rVV10 predicts that HfZrTiTe6 (P312) has a mean atomic volume of 30.3 Å^3/atom.